When the strontium aluminum tantalum oxide Sr4AlTaO8 (No. 65) is calculated with r2SCAN, the 1D u_rms(Sr) at 298 K is 0.077 Å, the 1D u_rms(Al) at 298 K is 0.062 Å, the 1D u_rms(Ta) at 298 K is 0.053 Å and the 1D u_rms(O) at 298 K is 0.082 Å.